amorphous InGaZnO4 (cooled at 270 K/ps), O atom (bonded to 2 In and 1 Ga; to 2 In, 1 Ga and 1 Zn without the defect; 3.06 Å from the defect) at an O vacancy (charge +2; the missing O was bonded to 1 In, 1 Ga and 1 Zn; nearest metals In at 2.6 Å, Zn at 2.7 Å, Zn at 2.8 Å, Ga at 2.9 Å and In at 3.1 Å) by HSE06 on r²SCAN geometries (remark: such values missed their lab check; a learned potential made the glass; includes a lasting rearrangement of the glass) => ¹⁷O quadrupole coupling constant (C_Q) 5.03 MHz